Simulation summary

According to r²SCAN, a Ga atom (with a share of the trapped electrons; neighbours O at 1.91, 1.93 and 2.02 Å; nearest metal Ga at 2.40 Å; 1.63 Å from the defect) at an O vacancy holding one H (charge -1; as H on metal; the missing O was bonded to 3 Ga; nearest metals Ga at 1.6 Å, Ga at 1.9 Å, Ga at 2.1 Å, Ga at 3.2 Å and Ga at 3.4 Å) in amorphous Ga2O3 (remark: a learned potential made the glass; metals trap two of the electrons) has a Δn$_s$ in the atomic sphere relative to the same atom without the defect of 0.18.
According to transition-state theory on r2SCAN+rVV10, the reaction C (second layer) + Si (top layer) → C (top layer) + Si (second layer) (direct exchange between the top two layers; the two bonded atoms swap places directly, with no adatom or vacancy to help) on clean Si(001)-2×1, strained by +1.5% in its plane (2.44 nm² cell) (remark: not checked against measurements; the reference surface relaxed to a lower form) has a common logarithm of the reaction rate constant over the barrier (s⁻¹) at T = 400 °C of 1.9, a common logarithm of the reaction rate constant over the barrier (s⁻¹) at T = 600 °C of 4.5, a common logarithm of the reaction rate constant over the barrier (s⁻¹) at T = 800 °C of 6.1 and a common logarithm of the reaction rate constant over the barrier (s⁻¹) at T = 1000 °C of 7.3.
At the r2SCAN+rVV10 level, the reaction SiH2Cl2(g) + H* → SiH2Cl* + HCl(g) (exchange with a surface group; the molecule's Cl atom bonds to the surface group's H atom, and the rest of the molecule stays on the surface) at a surface N adatom on H-covered 2×2 GaN(0001) with adsorbed N adatoms (surface cell area 1.05 nm²) (remark: the saddle covers only a later part of the step; the saddle may be that of another motion) shows a transition-state interatomic distance of the Cl–H bond made in the reaction of 1.30 Å, a R(Si-Cl) in the transition-state geometry, bond broken of 3.76 Å, a R(N-H) in the transition-state geometry, bond broken of 2.52 Å and a lower bound on the magnitude of the imaginary frequency at the transition state of 255 cm⁻¹.
According to rev-vdW-DF2, Mo(N(CH$_3$)$_2$)3 adsorbed on the (321) face of molybdenum precovered with 7.2 carbon atoms per square nanometre (1.67 nm² surface supercell) (remark: this method missed its lab check on clean surfaces; the surface itself rearranges) has an E$_f$ (vs. Mo(s), CH$_4$(g), NH$_3$(g), H$_2$(g)) of 2.20 eV and a coverage-induced change in adsorption energy from the clean surface (positive if weaker) of -0.42 eV.